First-principles data

| Formula | Symmetry | System | Method | Remark | Result | expt. |
|---|---|---|---|---|---|---|
| Ca2MgCo2 | Immm, #71 | - | hybrid DFT (HSE06) | doubtful: the run may have ended in a false, metastable or unconverged electronic or spin state | density of states within about 0.2 eV of the Fermi level 0.478 states/eV per atom; spin polarisation near the Fermi level -18.76 %; shear modulus (Hill average) 9.19 GPa; Young's modulus (Hill average) 25.26 GPa; largest spin moment on one atom 1.977 μB | - |
| Ba2Pb2Sb2O | I4/mmm, #139 | - | DFT (r2SCAN) | - | density of states within about 0.2 eV of the Fermi level 0.155 states/eV per atom | - |
| In2Al2NAs3 | Pmm2, #25 | uniaxially strained by -2% along [001] | DFT (r2SCAN) | - | density of states within about 0.2 eV of the Fermi level 0.020 states/eV per atom; energy relative to the unstrained cell 1.700 meV/atom; uniaxial stress, positive in tension -1.186 GPa | - |
| infinite-layer CaCuO2 | - | - | DFT (r2SCAN) | - | density of states within about 0.2 eV of the Fermi level 0.173 states/eV per atom; mean Fermi velocity 6.811 10⁵ m/s | - |
| CuMn3Ag2 | Pm, #6 | - | HISS | - | density of states within about 0.2 eV of the Fermi level 0.280 states/eV per atom; spin polarisation near the Fermi level 9.61 %; largest spin moment on one atom 4.505 μB | - |
| V5MnFe4 | P4/mmm | - | AM05 | - | density of states within about 0.2 eV of the Fermi level 1.133 states/eV per atom; spin polarisation near the Fermi level 48.93 %; largest spin moment on one atom 1.425 μB | - |
| L12-ordered Fe3Pt | - | - | DFT (LDA) | - | density of states within about 0.2 eV of the Fermi level 1.191 states/eV per atom; mean Fermi velocity 2.922 10⁵ m/s; spin polarisation near the Fermi level -33.71 %; largest spin moment on one atom 2.575 μB | ordered moment = 2.7 μB (ordered fcc, for Fe) |
| Mo3W5 | Im-3m, #229 | using the Nb3W5 cell parameters | DFT-PBEsol | - | density of states within about 0.2 eV of the Fermi level 0.543 states/eV per atom | - |
| CaGa2Po4 | I422 | - | DFT (r2SCAN) | - | density of states within about 0.2 eV of the Fermi level 0.031 states/eV per atom | - |
| MnFe3Si4 | R3 | +1.6% biaxial strain in the (0001) plane | v2-sregTM | - | density of states within about 0.2 eV of the Fermi level 0.511 states/eV per atom; spin polarisation near the Fermi level -64.96 %; largest spin moment on one atom 0.922 μB | - |
| BaCd3O4 | Cmmm, #65 | using the BaSr3O4 cell parameters | DFT (r2SCAN) | - | density of states within about 0.2 eV of the Fermi level 0.188 states/eV per atom | - |
| Fe5Ga | C2/m | spins ferromagnetic | HSEsol | - | density of states within about 0.2 eV of the Fermi level 0.355 states/eV per atom; spin polarisation near the Fermi level -39.85 %; largest spin moment on one atom 2.993 μB | - |
| SrCu2O3 | Cmmm | +3.6% shear strain between [001] and [010] | DFT (r2SCAN) | - | density of states within about 0.2 eV of the Fermi level 0.309 states/eV per atom; energy relative to the unstrained cell 1.079 meV/atom; shear stress 0.688 GPa | - |
| Pd6InGe | I4/mmm, #139 | using the Au6InGe cell parameters | DFT-PBEsol | - | density of states within about 0.2 eV of the Fermi level 0.690 states/eV per atom | - |
| inverse Heusler Ti2FeGa | - | uniaxially strained by +2.4% along [111] | rVV10 | - | density of states within about 0.2 eV of the Fermi level 1.666 states/eV per atom; mean Fermi velocity 1.443 10⁵ m/s | - |
| UReB3 | P63/mmc, #194 | +3.6% biaxial strain parallel to (0001) | hybrid DFT (HSE06) | - | density of states within about 0.2 eV of the Fermi level 0.250 states/eV per atom; energy relative to the unstrained cell 56.61 meV/atom; mean in-plane stress, positive in tension 21.43 GPa | - |
| LuNb2Al4 | I4/mmm, #139 | +2% biaxial strain parallel to (001) | optB88-vdW | - | density of states within about 0.2 eV of the Fermi level 0.539 states/eV per atom | - |
| Hf3WCo2Ge3 | Amm2, #38 | - | HISS | - | density of states within about 0.2 eV of the Fermi level 0.270 states/eV per atom | - |
| Ta3Cu5 | P4/mmm, #123 | under biaxial strain of +2.4% in the (001) plane, other dimensions fixed | DFT-PBEsol | - | density of states within about 0.2 eV of the Fermi level 0.892 states/eV per atom; mean in-plane stress, positive in tension 8.734 GPa | - |
| B1 yttrium arsenide | - | - | DFT-PBEsol | - | density of states within about 0.2 eV of the Fermi level 0.117 states/eV per atom; shear modulus (Hill average) 53.99 GPa; Young's modulus (Hill average) 133.0 GPa; elastic constant C11 199.9 GPa; elastic constant C12 24.05 GPa; elastic constant C44 38.52 GPa | - |
| Cr2Ga | I4/mcm | - | hybrid DFT (HSE06) | - | density of states within about 0.2 eV of the Fermi level 0.630 states/eV per atom | - |
| Sr3C | Cmme | at 0.5 GPa | r2SCAN+D3(BJ)+SOC | - | density of states within about 0.2 eV of the Fermi level 0.999 states/eV per atom | - |
| Ti6IrGa2 | P-62m, #189 | - | DFT-PBEsol | - | density of states within about 0.2 eV of the Fermi level 1.134 states/eV per atom | - |
| Cu4NiAl5 | P4/mmm, #123 | - | AM05 | - | density of states within about 0.2 eV of the Fermi level 0.232 states/eV per atom | - |